1. near-interfacial V_O defect with one N atom added, a-Al2O3 on a-InGa3Zn2O8, 1.1 Å from interface 1 on the amorphous InGa3Zn2O8 side: TASK (remark: one site in one model; includes a wider rearrangement of the stack; the same calculation in HSE06 missed its lab check) transition level above valence band of amorphous InGa3Zn2O8 (+3/+2) 1.32 eV
2. nitrogen on the oxygen site near the interface of a-HfO2 on a-InGa3Zn2O8, at a depth of 0.6 Å in amorphous InGa3Zn2O8 from interface 1, with 1 Ga, 1 Hf and 1 Zn nearest neighbors: hybrid DFT (HSE06) (remark: one site in one model; a metastable level; the glass itself may hold the carrier; this method missed its lab check) transition level above valence band of amorphous InGa3Zn2O8 (0/-1) 2.42 eV, transition level below conduction band of amorphous InGa3Zn2O8 (0/-1) 0.45 eV, transition level above valence band of amorphous HfO2 (0/-1) 1.87 eV, transition level below conduction band of amorphous HfO2 (0/-1) 3.68 eV